1. dehydrogenation of H2O* to OH* by adsorbed N,N'-dimethylacetamidinate to form the adsorbed amidine on Ru(10-11), HMe-amd: N,N'-dimethylacetamidine, Me-amd: N,N'-dimethylacetamidinate: harmonic transition-state theory on RPBE//rev-vdW-DF2 log10 of the forward rate constant in s⁻¹ (200 °C, per site at unit coverages) 5.3, log10 of the forward rate constant in s⁻¹ (300 °C, per site at unit coverages) 6.3, log10 of the forward rate constant in s⁻¹ (400 °C, per site at unit coverages) 7.0, log10 of the backward rate constant in s⁻¹ (300 °C, per site at unit coverages) 6.7
2. reaction Cu(CH3N(CH3)CH2CH(CH2)O)(dmap)* → Cu(dmap)* + CH3N(CH3)CH2CH(CH2)O* on Al-terminated θ-CuAl2(001), dmap: 1-dimethylamino-2-propoxide: harmonic transition-state theory on optB88-vdW//rev-vdW-DF2 (remark: the same calculation in rev-vdW-DF2 missed its lab check on barriers; a bond is so stretched that an adsorbate may be little more than its pieces; the barrier may be too low, as DFT didn't follow the whole path) log10 of the forward rate constant in s⁻¹ (200 °C) 12.2, log10 of the forward rate constant in s⁻¹ (300 °C) 12.3, log10 of the forward rate constant in s⁻¹ (400 °C) 12.3
3. bond cleavage in (CH3)3CNH* yielding (CH3)3CN* and H* on the Mo/N-terminated (001) facet of β-phase Mo2N: harmonic transition-state theory on optB88-vdW//rev-vdW-DF2 (remark: the same calculation in rev-vdW-DF2 missed its lab check on barriers) log10 of the forward rate constant in s⁻¹ (200 °C) 4.4, log10 of the forward rate constant in s⁻¹ (300 °C) 6.1, log10 of the forward rate constant in s⁻¹ (400 °C) 7.2, log10 of the backward rate constant in s⁻¹ (300 °C, per site at unit coverages) 1.2
4. Rh(hfac)(CO)* → Rh(CO)* + hfac* on the Rh(111) surface, hfac: hexafluoroacetylacetonate: harmonic transition-state theory on rev-vdW-DF2 (remark: this method missed its lab check on barriers) log10 of the forward rate constant in s⁻¹ (200 °C) 5.8, log10 of the forward rate constant in s⁻¹ (300 °C) 7.0, log10 of the forward rate constant in s⁻¹ (400 °C) 7.9, log10 of the backward rate constant in s⁻¹ (300 °C, per site at unit coverages) 8.7